CsCl(110) deposited on HgCdTe₂(100) [zincblende (110)] by r2SCAN+rVV10 with HSE06 band edges → valence band offset of CsCl with respect to HgCdTe₂ -2.61 eV, conduction band offset of CsCl with respect to HgCdTe₂ 3.54 eV
Ibam Ba2ZnBi2(110) on R-3m RbTmS2(0001) by r2SCAN+rVV10 with HSE06 band edges (remark: 4f levels left out) → valence band offset of Ba₂ZnBi₂ with respect to RbTmS₂ 2.63 eV, conduction band offset of Ba₂ZnBi₂ with respect to RbTmS₂ -0.520 eV
InSe(0001) [P6̄m2] deposited on KNdTe₂(0001) by r2SCAN+rVV10 with HSE06 band edges (remark: 4f levels left out) → valence band offset of InSe with respect to KNdTe₂ -1.61 eV, conduction band offset of InSe with respect to KNdTe₂ -2.09 eV
Ba₂OTe(001) deposited on Rb₂SnCl₆(111), lattice match 2 by r2SCAN+rVV10 with HSE06 band edges → valence band offset of Ba₂OTe with respect to Rb₂SnCl₆ 3.19 eV, conduction band offset of Ba₂OTe with respect to Rb₂SnCl₆ 1.83 eV